[r2SCAN + harmonic transition-state theory] vanadium disilicide (VSi2) (P6222), interstitial carbon diffusion, along the fastest axis, parallel to the (001) plane, CH4 and H2 partial pressures of 1 bar each, dilute-solution approximation, compound formation neglected (remark: not checked against measurements; reaching this path from the most stable site may cost more): log10 permeability in atoms/(m·s) at 100 °C = -38.4, log10 permeability in atoms/(m·s) at 400 °C = -9.1, log10 permeability in atoms/(m·s) at 800 °C = 4.7
[RPBE + harmonic transition-state theory on rescaled r2SCAN geometries and vibrations] Ni3Si (Pm-3m), Cl migration by the interstitial mechanism, under 1 bar of Cl2, as if the solution stayed dilute and no compound formed (remark: not checked against measurements; the small cell strains the interstitial, raising its energy; the small cell strains the saddle, raising its energy; reaching this path from the most stable site may cost more): log10 permeability in atoms/(m·s) at 100 °C = -67.6, log10 permeability in atoms/(m·s) at 400 °C = -29.6, log10 permeability in atoms/(m·s) at 800 °C = -12.0
[r2SCAN+rVV10 + harmonic transition-state theory on rescaled r2SCAN geometries and vibrations] niobium diboride (NbB2) (P6/mmm), interstitial hydrogen diffusion, tunneling neglected, fastest direction, which lies in the (001) plane, at 1 bar H2, assuming a dilute solution and no compound formation (remark: not checked against measurements; the real crystal is probably full of vacancies, unlike this ideal one): log10 permeability in atoms/(m·s) at 100 °C = -18.4, log10 permeability in atoms/(m·s) at 400 °C = -1.8, log10 permeability in atoms/(m·s) at 800 °C = 5.9
[r2SCAN + harmonic transition-state theory] aluminum (Al) (Fm-3m), interstitial helium diffusion, helium pressure of 1 bar, dilute limit assumed, ignoring compound formation (remark: not checked against measurements; rough, as the barrier is comparable to kT): log10 permeability in atoms/(m·s) at 100 °C = -37.2, log10 permeability in atoms/(m·s) at 400 °C = -13.1, log10 permeability in atoms/(m·s) at 800 °C = -1.9
[PBEsol + harmonic transition-state theory on rescaled r2SCAN geometries and vibrations] ruthenium aluminide (RuAl) (Pm-3m), interstitial bromine diffusion, HBr/H2 atmosphere at 1 bar per gas, treated as a dilute solid solution with no compound precipitation (remark: not checked against measurements; the small cell strains the interstitial, raising its energy; the small cell strains the saddle, raising its energy): log10 permeability in atoms/(m·s) at 100 °C = -92.8, log10 permeability in atoms/(m·s) at 400 °C = -43.7, log10 permeability in atoms/(m·s) at 800 °C = -20.8
[r2SCAN+rVV10 + harmonic transition-state theory on rescaled r2SCAN geometries and vibrations] tungsten disilicide (WSi2) (I4/mmm), interstitial carbon diffusion, along the fastest axis, parallel to the (001) plane, CH4 and H2 partial pressures of 1 bar each, dilute-solution approximation, compound formation neglected (remark: not checked against measurements): log10 permeability in atoms/(m·s) at 100 °C = -59.2, log10 permeability in atoms/(m·s) at 400 °C = -20.5, log10 permeability in atoms/(m·s) at 800 °C = -2.2
[r2SCAN+rVV10 + harmonic transition-state theory on rescaled r2SCAN geometries and vibrations] tantalum carbide (TaC) (Fm-3m), interstitial helium diffusion, helium pressure of 1 bar, dilute limit assumed, ignoring compound formation (remark: not checked against measurements; the barrier differs much at the rougher settings that chose the path): log10 permeability in atoms/(m·s) at 100 °C = -74.0, log10 permeability in atoms/(m·s) at 400 °C = -33.7, log10 permeability in atoms/(m·s) at 800 °C = -15.1
[PBEsol + harmonic transition-state theory on rescaled r2SCAN geometries and vibrations] ditungsten carbide (W2C) (P-31m), interstitial oxygen diffusion, along the fastest axis, which lies in the (001) plane, O2 pressure of 1 bar, dilute-solution approximation, ignoring compound phases (remark: not checked against measurements): log10 permeability in atoms/(m·s) at 400 °C = 13.3, log10 permeability in atoms/(m·s) at 800 °C = 14.8